PET-MAD-S 1.6 (machine-learned potential) run on RbAg3I6 (space group Cmmm, #65) (remark: without LO-TO splitting) finished: highest optical phonon frequency at Γ = 152 cm^-1